{"compound": "thermal ALD of Ru on Ru(10-11) from Ru(acac)3, then O2, then H2", "system": "doses: 10 Pa for 2 s then 100 Pa for 10 s then 100 Pa for 10 s, with 5 s purges, acac: acetylacetonate", "method": "a mean-field microkinetic model on RPBE//rev-vdW-DF2 (worse than guessing on published processes)", "remark": "this model missed its lab check; the precursor already loosens a ligand as it lands; the model has no sink for the precursor's carbon, so any that stays limits growth; saturation is unsure, as dense layers rebuild the surface; etching; that may be false, as this functional puts deposition too far uphill; etching may be this functional's error", "net Ru GPC at 400 °C [atoms/nm²]": -0.49}
{"compound": "HfSi2", "space_group": "Cmcm", "system": "freestanding 2.43-nm-thick (010)-oriented thin film, slab of 16 atomic planes cleaved to leave Si 2.10 Å above the underlying Hf plane on each face, conduction along [100] at 300 K", "method": "r2SCAN meta-GGA", "remark": "not checked against measurements", "conductance per unit width in the ballistic limit [G₀/nm]": 12.9, "ballistic conductance per unit cross-sectional area [×10¹⁵ S/m²]": 0.411, "ratio of ballistic conductance per cross-sectional area to that of the bulk": 1.13, "conductivity normalised by its bulk value at the same constant τ": 0.986}
{"compound": "TiSi", "space_group": "Pnma", "system": "atomic site-swapping disorder, long-range order parameter S = 0.50 (S = 1 fully ordered, S = 0 fully random), ferromagnetic starting moments", "method": "GGA-PBEsol", "remark": "the lattice partly rebuilt itself on relaxing; a cell changed shape, which a film might not allow; relaxed without spin", "root-mean-square displacement of atoms from their ideal lattice positions [Å]": 0.90, "maximum principal strain across cells, referenced to the volume-matched perfect crystal, with an uncertainty of up to 2 percentage points [%]": 16.0}
{"compound": "gaseous AsMe2", "system": "name: dimethylarsenic", "method": "binary-encounter-Bethe (BEB) theory on G0W0 levels//ωB97X-D3(BJ)", "remark": "this method missed its lab check", "maximum total ionisation cross section by electron impact [Å²]": 11.0}
{"compound": "subsurface interstitial B under the Si-terminated hexagonal MoSi2(10-11) surface", "system": "1.4 B atoms/nm², most stable site 2.15 to 4.3 Å deep", "method": "RPBE on rescaled rev-vdW-DF2 geometries", "remark": "the same calculation in rev-vdW-DF2 missed its lab check on pure metals", "energy of absorption per B atom from BH3 gas with release of 3/2 H2 gas (negative if exothermic) [eV]": 0.54, "energy referenced to boron adsorbed on the surface [eV]": 1.20}
{"compound": "TaC", "space_group": "Fm-3m", "system": "free-standing 0.62 nm diameter [100] nanowire, 12 atoms per repeat, as Ta6C6", "method": "RPBE on rescaled r2SCAN geometries", "N(EF) [states/(eV atom)]": 0.555}
{"compound": "a bilayer of GaSe-type GaInSe2 (Se-Ga-In-Se from the bottom) on GaSe-type GaInSe2 (Se-In-Ga-Se from the bottom) sliding from AbbA BccB to AbbA CaaC stacking", "system": "sites lettered from the bottom, anions in capitals", "method": "rev-vdW-DF2", "remark": "not checked against measurements", "a (constrained to the monolayer lattice constant aML) [Å]": 3.904, "change in the electrostatic potential rise from the vacuum below to the vacuum above [mV]": 43.6, "2D ferroelectric polarization (half the magnitude of the out-of-plane dipole change per area on switching) [pC/m]": 0.193, "C11 component of the monolayer's 2D stiffness tensor [N/m]": 59.8, "C12 component of the monolayer's 2D stiffness tensor [N/m]": 14.9}
{"compound": "cubic Y2O3", "system": "diffusion of interstitial K, path: the lowest for long-range travel, charge +1", "method": "GGA-PBEsol", "remark": "not checked against measurements", "migration barrier [eV]": 1.52, "pressure derivative of the migration barrier, dE_m/dP [Å3]": 5.1, "lowest slope of migration energy vs. tensile biaxial strain in the (001) plane among hop orientations [meV/%]": -116, "strain derivative of the migration barrier for biaxial strain in the (001) plane (tensile positive), maximum over orientations [meV/%]": -3, "minimum strain derivative of the migration barrier over orientations, uniaxial stress along [110] (tensile strain positive) [meV/%]": -85, "largest (most positive) strain coefficient of the migration energy among orientations, under uniaxial tension along [110] [meV/%]": 67}